First-principles data

compound  symmetry  theory  result
Na2PaMoO6  C2/m  r²SCAN shifted to the HSE06 gap  refractive index at long wavelengths 2.25; electronic permittivity 5.06; refractive index at 589 nm 2.26; birefringence at long wavelengths 0.087; birefringence at 589 nm 0.369; onset of direct absorption at 1 per μm 1.77 eV
C14H8Cl2N4O2  C2/m  r²SCAN+rVV10 shifted to the HSE06 gap  refractive index at long wavelengths 1.77; electronic permittivity 3.15; refractive index at 589 nm 1.82; birefringence at long wavelengths 0.297; birefringence at 589 nm 0.323; Abbe number 27